Calculated properties

periodic bulk crystal of CaF2 (space group Fm-3m), etch reaction CaF2(s) + 2 HBr(g) → CaBr2(g) + 2 HF(g) / HSE06-D3(BJ)//r²SCAN+rVV10 (remark: only r2SCAN+rVV10 has a lab check's verdict) / energy of the overall reaction per atom removed: 3.74 eV